Simulation summary

r2SCAN+rVV10 run on Bi4As2Se3 (space group P-3m1), (0001) surface, ending in Se over Bi finished: outward displacement of the outermost Se atoms relative to the slab centre = 0.00 angstrom
DFT (r2SCAN) run on CaPd₅P₂ (space group Immm, #71), (1 0 3) surface, terminated by P over 2 Pd finished: outward displacement of the outermost P atoms relative to the slab centre = -0.02 angstrom